When Mn substituting for Ga at the I1 intrinsic stacking fault on (0001) in hexagonal GaN (gallium(III) nitride) in P6₃mc (charge -1) is calculated with PBEsol on r²SCAN geometries (remark: not checked against measurements), the dopant segregation energy at the site closest to the fault plane, taken from the side of the polar fault with the lower dopant energy, negative values meaning segregation is favored is 0.051 eV and the dopant segregation energy at the most favorable site near the fault, taken from the side of the polar fault with the lower dopant energy, negative values meaning segregation is favored is -0.020 eV.